Simulation summary

Formula & Space group & Method & Atomic volume [Å³/atom] \\
\hline
orthorhombic Mg$_2$ZnGa$_3$ & Cmcm & r2SCAN & 17.9 \\